Simulation summary

AgPdMg₂ (Cmmm, orthorhombic), mercury substituting for silver, biaxial ε_∥ = +1.2% on (110), doping level 1/8
functional: AM05
remark: doubtful: it includes the strain energy of another functional's geometry
ΔE_sub: -0.22 eV

GaInPAs (P3m1, trigonal), mercury substituting for indium (next to 3 As and 1 P), 1-in-8 replacement
functional: r2SCAN meta-GGA
remark: doubtful: it includes the strain energy of another functional's geometry
ΔE_sub: 1.35 eV

ordered Sc₀.₅In₀.₅N (R-3m, rhombohedral), oxygen substituting for nitrogen, 1-in-14 replacement
functional: GGA-PBE
remark: doubtful: it includes the strain energy of another functional's geometry
ΔE_sub: -1.68 eV

rutile vanadium dioxide, tantalum substituting for vanadium, biaxial ε_∥ = +1.6% on (001), doping level 1/8
functional: GGA-PBEsol
ΔE_sub: -1.65 eV

Na3WN3 (Cc), Ca substituting for Na (site 4 of 6), 1 in 12
functional: GGA-PBE
ΔE_sub: -1.04 eV

Al₂Zr₅C₃ (C2/m, monoclinic), hafnium substituting for zirconium (site 3 of 3), 1-in-15 replacement
functional: GGA-PBEsol
ΔE_sub: -0.03 eV

Al₂NP (R3m, rhombohedral), indium substituting for aluminum (4-fold site), 1-in-14 replacement
functional: DFT-LDA
remark: doubtful: it includes the strain energy of another functional's geometry
ΔE_sub: 2.22 eV

Ga₂InAlO₆ (R3, rhombohedral), mercury substituting for aluminum, 1-in-4 replacement
functional: SevenNet-0 (machine-learned potential)
ΔE_sub: 8.41 eV

ReHfS₂Se₂ (P-6m2, hexagonal), arsenic substituting for selenium, (0001) biaxial strain ε_∥ = +2.4% (ordered-cell indexing), 1 of 8 sublattice sites
functional: GGA-PBE
remark: doubtful: it includes the strain energy of another functional's geometry
ΔE_sub: 1.99 eV

PdAs2 (Pa-3), Se substituting for As, 1 in 16
functional: r2SCAN meta-GGA
ΔE_sub: -0.07 eV

ordered Sn₀.₅Ge₀.₅ (P3m1, trigonal), manganese substituting for tin (site 3 of 4), 1-in-16 replacement
functional: DFT-LDA
remark: doubtful
ΔE_sub: 1.65 eV

Ta₂Hf₃S₆Se₄ (P3m1, trigonal), bismuth substituting for selenium (site 4 of 4), 1-in-12 replacement
functional: rev-vdW-DF2
remark: doubtful: it includes the strain energy of another functional's geometry
ΔE_sub: 2.71 eV

ordered NbSe₁.₇₅Te₀.₂₅ (P3m1, trigonal), scandium substituting for niobium (site 4 of 4), 1-in-12 replacement
functional: GGA-PBE
remark: doubtful: it includes the strain energy of another functional's geometry
ΔE_sub: -0.74 eV

MgAu2Al (P63/mmc), Sn substituting for Al, 1 in 8
functional: r2SCAN meta-GGA
ΔE_sub: 1.01 eV

δ-MoN (P63mc), W substituting for Mo (site 1 of 2), 1 in 16
functional: PET-OMat-S (machine-learned potential)
ΔE_sub: 0.30 eV

Zn₆Be₂S₆TeSe (Pm, monoclinic), phosphorus substituting for sulfur (site 4 of 6), 1-in-12 replacement
functional: GGA-PBE
remark: doubtful: it includes the strain energy of another functional's geometry
ΔE_sub: 1.72 eV

In2PSb (R3m), Sn substituting for Sb, 1 in 7
functional: GGA-PBEsol
ΔE_sub: 0.64 eV

CuAu-ordered In₀.₅Ga₀.₅Sb, cadmium substituting for gallium, 1-in-8 replacement
functional: r2SCAN meta-GGA
remark: doubtful: it includes the strain energy of another functional's geometry
ΔE_sub: 0.40 eV

AlGaIn₂N₄ (P2₁, monoclinic), iron substituting for gallium, 1-in-4 replacement
functional: SevenNet-0 (machine-learned potential)
ΔE_sub: 1.95 eV

rock-salt CsCl (Fm-3m), Ba substituting for Cs, 1 in 16
functional: DFT-LDA
ΔE_sub: 0.45 eV

SnZnLi₂S₄ (I-4, tetragonal), gallium substituting for tin, 1-in-4 replacement
functional: WC
ΔE_sub: 0.64 eV

Mg3S2Se (P-3m1), As substituting for Se, 1 in 4
functional: r2SCAN meta-GGA
remark: doubtful: it includes the strain energy of another functional's geometry
ΔE_sub: 2.58 eV

InAl3AsPSb2 (Pmm2), Si substituting for As, 1 in 4
functional: GGA-PBE
remark: doubtful
ΔE_sub: 1.57 eV

B2 ruthenium aluminide (Pm-3m, cubic), germanium substituting for aluminum, 1-in-16 replacement
functional: PET-OMAD-S (machine-learned potential)
ΔE_sub: 0.24 eV

ordered Sn₀.₂₅Si₀.₇₅ (P-4m2, tetragonal), arsenic substituting for tin, 1-in-8 replacement
functional: revPBE
ΔE_sub: 0.16 eV

ordered Ge₀.₇₅Si₀.₂₅ (R3m, rhombohedral), phosphorus substituting for germanium (next to 1 Ge and 3 Si), 1-in-21 replacement
functional: GGA-PBEsol
remark: doubtful
ΔE_sub: 0.49 eV

Si3C2Ge (I-4m2), N substituting for C, 1 in 10
functional: optB88-vdW
remark: doubtful: it includes the strain energy of another functional's geometry
ΔE_sub: -0.32 eV

Hf4TiC5 (C2/m), Nb substituting for Hf (site 2 of 2), 1 in 12
functional: GGA-PBEsol
ΔE_sub: 0.45 eV

ordered HfSe₀.₅Te₁.₅ (P3m1, trigonal), chlorine substituting for selenium, 1-in-4 replacement
functional: DFT-LDA
remark: doubtful: it includes the strain energy of another functional's geometry
ΔE_sub: -0.76 eV

HgPt₃ (Pm-3m, cubic), zinc substituting for mercury, 1-in-8 replacement
functional: MACE-MPA-0 (machine-learned potential)
ΔE_sub: -1.48 eV

ordered In₀.₇₅Ga₀.₂₅P (Pmm2, orthorhombic), lead substituting for indium (site 2 of 2), biaxial ε_∥ = +1.5% on (001), doping level 1/12
functional: GGA-PBEsol
ΔE_sub: 1.43 eV

SnTiSe₄ (P3m1, trigonal), gallium substituting for titanium, 1-in-4 replacement
functional: r2SCAN meta-GGA
remark: doubtful: it includes the strain energy of another functional's geometry
ΔE_sub: 3.17 eV